First-principles data

In₂Co₂O₅ (P6₃/mmc, No. 194) by r2SCAN => highest spin moment of any atom 2.670 Bohr magnetons
NbFeBa₂O₆ (Amm2, No. 38), opposite spins on successive (001) layers by HSE06 => highest spin moment of any atom 3.969 Bohr magnetons